Computed values

Compound; Space group; Case; Theory; Mean electron mass [m_e]
LaFCl2; R3m, #160; ε_[1-100] = +0.5%, uniaxial; HSE06+D3; 1.27
CdSnSi2O7; C2; -; PBEsol; 0.35